Computed values

formula, case, method, remark, "baseline mean ICOHP per surviving Si–N back bond, prior to modification, surface Si that goes on to bond 1 added F [eV]", "⟨ICOHP⟩ of intact Si–N backbonds, after modification, surface Si with 1 added F [eV]"
"(10-10) surface of β-Si3N4 bearing 4.5 NH2 and 4.5 NH per nm², after 0.8 NH2 per nm² were replaced by F", surface unit cell of 1.32 nm², r²SCAN+rVV10, from a provisional projection, -8.15, -8.57